Simulation summary

cleavage of bromine from surface-bound SiBr₃I, with SiBr₂I and Br both staying adsorbed, on TaSi₂(101̄2) terminated by silicon by rev-vdW-DF2 (remark: not checked against measurements) => reaction energy (each species adsorbed separately) -1.55 eV
BNB* dissociation to BN* + B* at the (211) surface of iridium by optB88-vdW//rev-vdW-DF2 (remark: not checked against measurements) => reaction energy (each species adsorbed separately) -0.49 eV
the reaction Al(N(CH3)2)(Me-amd)* → Al(N(CH3)2)* + Me-amd* on Al-terminated RuAl(100), Me-amd: N,N'-dimethylacetamidinate by r2SCAN+rVV10//rev-vdW-DF2 (remark: this method puts whole depositions too far uphill) => reaction energy (each species adsorbed separately) 0.04 eV
Mo(OH)Cl₃* dissociation to MoOCl₃* + H* at the (110) surface of molybdenum by RPBE//rev-vdW-DF2 (remark: this method puts whole depositions too far uphill) => reaction energy (each species adsorbed separately) -0.61 eV
the reaction Al(C2H5)2(Cp)* → Al(C2H5)(Cp)* + C2H5* on Al-terminated θ-CuAl2(001) by rev-vdW-DF2 (remark: this method puts whole depositions too far uphill; a bond is so stretched that an adsorbate may be little more than its pieces) => reaction energy (each species adsorbed separately) -0.30 eV
a-Al₂O₃ slab with 7.2 surface OH per nm², reaction CH3S* + H* → MeSH at a full inhibitor layer of methanethiol (bound by MeSH + OH* → CH3S* + H2O; 4.5 per nm²), 1.11 nm² cell by HSE06-D3(BJ)//r2SCAN+rVV10 (remark: r2SCAN+rVV10 missed its lab check on layers' densities and losses; one patch of a glass that a learned potential made; the slab has a lower form) => reaction energy (to the adsorbed products) 0.76 eV, reaction energy (to the separated products) 1.89 eV, desorption energy of the gaseous product 1.13 eV
clean TiN(100), reaction ZnEt2 → ZnEt* + Et* (ZnEt2 = diethylzinc), 1.16 nm² cell by RPBE//r2SCAN+rVV10 (remark: not checked against measurements) => reaction energy (from the separated reactants to the adsorbed products) 0.89 eV
Cu2O(100) with 5.6 bridging OH per nm² (a model of copper's native oxide), reaction CoCp2 → Co(C5H5)* + C5H5* (CoCp2 = bis(cyclopentadienyl)cobalt), 1.43 nm² cell by optB88-vdW//r2SCAN+rVV10 (remark: not checked against measurements) => reaction energy (from the separated reactants to the adsorbed products) 0.79 eV